Calculations on I on C's site in 3C-SiC [F-43m] (charge +3) with HSE06 (partly with r²SCAN force constants) + T-matrix (remark: not checked against measurements; the defect's scattering is probably a little low; a charged defect's resonance can depend on the cell's size; from a small supercell, whose images affect the defect strongly) yield a lowest phonon scattering resonance frequency (sharp or broad) from phase-shift analysis of 4.0 THz.
With HSE06 (partly with r²SCAN force constants) + T-matrix, we obtain for W on the Ge site (W_Ge) in zincblende Ge0.5Si0.5 (ordered model, charge -2) (remark: not checked against measurements; from a small supercell, whose images affect the defect strongly; the real, disordered material conducts heat much less well) a lowest phonon scattering resonance frequency (sharp or broad) from phase-shift analysis of 2.3 THz.